Simulation summary

r2SCAN+rVV10 gives Pb2FeWO6 [R-3] a mean atomic volume of 12.6 Å3/atom.
r2SCAN+rVV10 predicts that CaO21Pb6Ti7 [P4mm] has a mean atomic volume of 12.4 Å3/atom.